compound, functional, remark, result
Mo(110)–ZnTiO3(0001) interface, r2SCAN+rVV10, this method failed a lab check: a work of adhesion's change between two substrates, work of separation 1.60 J/m²; work of adhesion (at most twice the metal's surface energy) 1.60 J/m²; contact angle 122 degrees
Mg2Sn(111) (Fm-3m) with a NiAl(110) (Pm-3m) overlayer, r2SCAN+rVV10, this method failed a lab check: work of separation, work of separation 1.33 J/m²